DFT results

Compound	Space group	Functional	Result
AgAu5Zn4	#123	r²SCAN	mean Bader atomic volume of silver 16.2 Å3; mean Bader atomic volume of gold 19.8 Å3; mean Bader atomic volume of zinc 11.2 Å3
AcCe3La2N6	#12	r²SCAN	mean Bader atomic volume of lanthanum 20.2 Å3; mean Bader atomic volume of cerium 18.1 Å3; mean Bader atomic volume of actinium 22.9 Å3; mean Bader atomic volume of nitrogen 15.8 Å3
Zn17Ga2	R-3m	r²SCAN	mean Bader atomic volume of zinc 15.1 Å3; mean Bader atomic volume of gallium 20.5 Å3
La2Zn15Al2	R-3m	r²SCAN	mean Bader atomic volume of lanthanum 22.2 Å3; mean Bader atomic volume of zinc 15.8 Å3; mean Bader atomic volume of aluminum 14.8 Å3
La4Sb2Sn	#122	r2SCAN+rVV10	mean Bader atomic volume of lanthanum 25.8 Å3; mean Bader atomic volume of tin 42.2 Å3; mean Bader atomic volume of antimony 41.8 Å3
Ba2F2SnTe2	#115	r2SCAN+rVV10	mean Bader atomic volume of barium 26.0 Å3; mean Bader atomic volume of tin 33.3 Å3; mean Bader atomic volume of tellurium 48.9 Å3; mean Bader atomic volume of fluorine 15.1 Å3
Ag2Au3F6	R-3c	r²SCAN	mean Bader atomic volume of silver 17.2 Å3; mean Bader atomic volume of gold 19.1 Å3; mean Bader atomic volume of fluorine 13.0 Å3
C14H4Cl2N2O6	#14	r2SCAN+rVV10	mean Bader atomic volume of carbon 9.5 Å3; mean Bader atomic volume of hydrogen 5.9 Å3; mean Bader atomic volume of oxygen 15.9 Å3; mean Bader atomic volume of nitrogen 6.2 Å3; mean Bader atomic volume of chlorine 27.9 Å3
alpha-Na2PtO3	C2/c	r²SCAN	mean Bader atomic volume of sodium 7.5 Å3; mean Bader atomic volume of platinum 13.2 Å3; mean Bader atomic volume of oxygen 13.0 Å3
Nb2Pd9Zr	#139	r²SCAN	mean Bader atomic volume of zirconium 12.6 Å3; mean Bader atomic volume of niobium 12.9 Å3; mean Bader atomic volume of palladium 16.5 Å3
AgMoPt6	#123	r²SCAN	mean Bader atomic volume of molybdenum 12.0 Å3; mean Bader atomic volume of platinum 16.3 Å3; mean Bader atomic volume of silver 13.7 Å3
UCu4Al8	I4/mmm	r²SCAN	mean Bader atomic volume of uranium 22.3 Å3; mean Bader atomic volume of copper 17.7 Å3; mean Bader atomic volume of aluminum 12.9 Å3
La3Ag3Al	C2/m	r²SCAN	mean Bader atomic volume of lanthanum 26.8 Å3; mean Bader atomic volume of silver 30.1 Å3; mean Bader atomic volume of aluminum 18.5 Å3
Br5CdCsRb2	#140	r2SCAN+rVV10	mean Bader atomic volume of cesium 39.4 Å3; mean Bader atomic volume of rubidium 27.8 Å3; mean Bader atomic volume of cadmium 20.7 Å3; mean Bader atomic volume of bromine 41.9 Å3
HK3OS4W	#31	r2SCAN+rVV10	mean Bader atomic volume of potassium 20.8 Å3; mean Bader atomic volume of tungsten 14.2 Å3; mean Bader atomic volume of oxygen 16.7 Å3; mean Bader atomic volume of hydrogen 6.3 Å3; mean Bader atomic volume of sulfur 35.6 Å3
Mn5S6	#12	r²SCAN	mean Bader atomic volume of manganese 10.6 Å3; mean Bader atomic volume of sulfur 23.7 Å3
CsF8NpRb2	#119	r2SCAN+U	mean Bader atomic volume of cesium 33.7 Å3; mean Bader atomic volume of rubidium 26.2 Å3; mean Bader atomic volume of neptunium 14.2 Å3; mean Bader atomic volume of fluorine 15.7 Å3
GaLaNNi2	#63	r²SCAN	mean Bader atomic volume of lanthanum 19.0 Å3; mean Bader atomic volume of nickel 13.7 Å3; mean Bader atomic volume of gallium 15.2 Å3; mean Bader atomic volume of nitrogen 12.1 Å3
Ba2S3Sr	#71	r2SCAN+rVV10	mean Bader atomic volume of barium 27.1 Å3; mean Bader atomic volume of strontium 19.9 Å3; mean Bader atomic volume of sulfur 37.0 Å3
Cu2MgSr2	#71	r²SCAN	mean Bader atomic volume of strontium 22.4 Å3; mean Bader atomic volume of magnesium 20.7 Å3; mean Bader atomic volume of copper 33.6 Å3
As3S2TeY6	#12	r²SCAN	mean Bader atomic volume of yttrium 15.9 Å3; mean Bader atomic volume of arsenic 33.1 Å3; mean Bader atomic volume of tellurium 37.6 Å3; mean Bader atomic volume of sulfur 29.9 Å3
IrRh3Sr2	#166	r²SCAN	mean Bader atomic volume of strontium 16.3 Å3; mean Bader atomic volume of rhodium 19.8 Å3; mean Bader atomic volume of iridium 22.0 Å3
Pd6VY	#123	r²SCAN	mean Bader atomic volume of yttrium 13.0 Å3; mean Bader atomic volume of vanadium 10.3 Å3; mean Bader atomic volume of palladium 17.2 Å3
Ga2RhY2	#12	r²SCAN	mean Bader atomic volume of yttrium 16.9 Å3; mean Bader atomic volume of rhodium 24.7 Å3; mean Bader atomic volume of gallium 23.6 Å3
GaNi9Sr2	#65	r²SCAN	mean Bader atomic volume of strontium 16.1 Å3; mean Bader atomic volume of nickel 13.9 Å3; mean Bader atomic volume of gallium 15.2 Å3
S4ScTa2	#44	r²SCAN	mean Bader atomic volume of scandium 12.3 Å3; mean Bader atomic volume of tantalum 13.5 Å3; mean Bader atomic volume of sulfur 22.3 Å3
As4Rh4Zr3	#6	r²SCAN	mean Bader atomic volume of zirconium 13.8 Å3; mean Bader atomic volume of rhodium 18.4 Å3; mean Bader atomic volume of arsenic 19.5 Å3
Mg3CrTa3N8	R-3m	r²SCAN	mean Bader atomic volume of magnesium 4.8 Å3; mean Bader atomic volume of chromium 7.8 Å3; mean Bader atomic volume of tantalum 9.5 Å3; mean Bader atomic volume of nitrogen 14.0 Å3
La3PuS8Tl4	#166	r2SCAN+rVV10	mean Bader atomic volume of thallium 31.2 Å3; mean Bader atomic volume of lanthanum 21.2 Å3; mean Bader atomic volume of plutonium 20.9 Å3; mean Bader atomic volume of sulfur 30.6 Å3
Pt2Si2Tb	#139	r²SCAN	mean Bader atomic volume of terbium 16.2 Å3; mean Bader atomic volume of platinum 21.4 Å3; mean Bader atomic volume of silicon 13.3 Å3
OsO4	C2/c	r2SCAN+rVV10	mean Bader atomic volume of osmium 11.9 Å3; mean Bader atomic volume of oxygen 15.5 Å3
CeCr4S8	#166	r²SCAN	mean Bader atomic volume of cerium 18.9 Å3; mean Bader atomic volume of chromium 9.5 Å3; mean Bader atomic volume of sulfur 25.7 Å3